| Compound | Space group | Case | Functional | Remark | Result |
|---|---|---|---|---|---|
| CaCr2S4 | P2/m | spins parallel | r2SCAN | - | maximum site-projected spin moment 2.843 μB |
| O6PPdSr | P312, No. 149 | - | HSE06 | without LO-TO splitting | maximum zone-center phonon frequency (no LO-TO splitting) 771 cm^-1 |
| ordered TaTe0.25S1.75 | R3m, No. 160 | - | rev-vdW-DF2 | - | density of states N(E) averaged over approximately E_F ± 0.4 eV 0.650 states/eV per atom |
| ordered RuCu2Al2.5In1.5 | C2, No. 5 | - | PBEsol | - | density of states N(E) averaged over approximately E_F ± 0.4 eV 0.360 states/eV per atom |
| Cu2Pt9Ti | I4/mmm, No. 139 | I4/mmm order with 67% unlike pairs | BEEF-vdW | - | density of states N(E) averaged over approximately E_F ± 0.4 eV 0.915 states/eV per atom |
| Cs2NbI6 | Fm-3m | +1.2% biaxial strain in the (110) plane | LDA | doubtful: a missing or small moment may come from starting with too little spin, or none | density of states N(E) averaged over approximately E_F ± 0.2 eV 1.109 states/eV per atom |
| B2NbW | Amm2, No. 38 | - | AM05 | - | calculated bandgap energy 0.00 eV |
| Ag8CuIn3 | P3m1, No. 156 | - | HSE06 | - | density of states N(E) averaged over approximately E_F ± 0.4 eV 0.227 states/eV per atom |
| F6MnTi | Fm-3m, No. 225 | - | PBEsol | - | ΔE_f -3.03 eV per atom |
| CuO7Y4 | C2/m, No. 12 | - | PBEsol | - | lowest ω_opt(Γ) (< 0 if imaginary) 102.6 cm^-1 |
| C10H8N2Te2 | P21/c, No. 14 | - | rVV10 | - | ΔE_f 0.05 eV per atom |
| AlGa2NAs2 | Imm2 | - | MACE-MPA-0 (machine-learned potential) | doubtful: it relaxed to a cell whose proportions differ from the given one's by over 8% | elastic Debye temperature θ_D 318.7 K |